Calculations on Al diffusion along the coincidence interface of Ru(0001) with Si-terminated 3C-SiC(111) (coincidence-site match of 4:3 surface cells, θ = 30°, SiC strain 1.4%, 1.4%) with RPBE (remark: the same calculation in r2SCAN missed its lab check; an idealized interface; metastable, as the host can rebuild around the defect) yield a segregation energy from its most stable site in bulk Ru (negative if bound) of -0.57 eV. With DFT (r2SCAN), we obtain for an O atom (bonded to 2 In and 2 Zn; 3.64 Å from the defect) at an O vacancy (charge +2; the missing O was bonded to 3 In; nearest metals In at 2.1 Å, In at 2.2 Å, In at 2.4 Å, Ga at 3.2 Å and In at 3.3 Å) in InGaZnO4 in the amorphous phase (remark: such values missed their lab check; a learned potential made the glass) a quadrupole coupling C_Q of ¹⁷O of -2.09 MHz and a field-gradient asymmetry η of 0.62. Calculations on Al(N(CH3)2)3* → Al(N(CH3)2)2* + N(CH3)2* over NiAl(110), Al/Ni-terminated, at 3.0 preadsorbed CH2CHCH2 per nm² (1.64 nm² surface supercell) with harmonic transition-state theory on RPBE//rev-vdW-DF2 (remark: the layer rearranges into a higher form than its reference, and a lower one may exist; may be too fast, as any rise to the separated fragments isn't counted; the reactant is unbound in this method, so this means little) yield a log10 of the forward rate constant in s⁻¹ (200 °C) of 3.7, a log10 of the forward rate constant in s⁻¹ (300 °C) of 5.5 and a log10 of the forward rate constant in s⁻¹ (400 °C) of 6.7. Calculations on polar orthorhombic (Pca21) ZrO2 with La on 9.38% of the cation sites and V on 9.38% of the cation sites (0 GPa, Zr26La3V3O64 quasirandom supercell, single configuration, single domain, 1-axis on the long axis, 3-axis on the polarization vector as defined from cubic fluorite) with DFT (LDA) (remark: not checked against measurements) yield an elastic constant C11 of 233 GPa, an elastic constant C22 of 308 GPa, an elastic constant C33 of 334 GPa, an elastic constant C23 of 119 GPa, an elastic constant C13 of 88 GPa and an elastic constant C12 of 91 GPa. With optB88-vdW//rev-vdW-DF2, we obtain for the Mo(C6H6)2* → Mo(C6H6)* + C6H6* step on Si-terminated tetragonal-phase MoSi2(112) at an Mo pre-coverage of 19.4 nm⁻² (1.65 nm² surface supercell) (remark: the same calculation in rev-vdW-DF2 missed its lab check on clean surfaces' barriers; the barrier may be far too high, as the path may not begin at the reactant's lowest pose; the surface itself rearranges; the clean surface's value is doubtful; only an estimate, as no saddle converged; it binds differently on the clean surface) an energy of the transition state less that on the clean surface, both relative to the gas of -5.42 eV. Calculations on an O atom (neighbours Ga at 1.86 Å (which has 4 O), Ga at 1.92 Å (5 O), In at 2.05 Å (5 O)) in amorphous In-Ga mixed oxide with a molar In-to-Ga ratio of 1:5 (no defects, quench #1, broadening = 1 eV, energy calibrated to expt. ZnO peak) with r2SCAN with a full core hole (remark: such values missed their lab check; a learned potential made the glass) yield a peak energy of the O K-edge absorption (5th of 5 peaks) of 543.7 eV. With PBEsol ΔSCF on HSE06 geometries, we obtain for an N atom (bonded to 4 Ga at 1.94 to 1.96 Å; 3.2 Å from the defect's centre; 3.5 Å into the GaN from the interface at the N face (000-1) of GaN) at an N vacancy (charge 0; spin moment 1 μB; 3.6 Å into the GaN from the interface at the N face (000-1) of GaN) in a stack of pseudomorphic Al0.25Ga0.75N layer on a GaN(0001) substrate (remark: atoms' shifts narrowly missed their lab check; one small model of the interface; the alloy is an ordered stand-in) an initial-state part of the N 1s shift (relative to the mean line inside the GaN without the defect) of 0.01 eV and a final-state (screening) part of the N 1s shift (relative to the mean line inside the GaN without the defect) of -0.15 eV. With BEEF-vdW on rescaled rev-vdW-DF2 geometries, we obtain for iridium substituting for a single silicon atom 0.6 Å beneath the nickel-terminated (100) surface of delta-Ni2Si (axes chosen so that b < a < c) (remark: the same calculation in rev-vdW-DF2 missed its lab check on pure metals; the clean slab may be magnetic) a substitution energy (Ir taken from solid Ir, Si returned to solid Si) of 2.27 eV.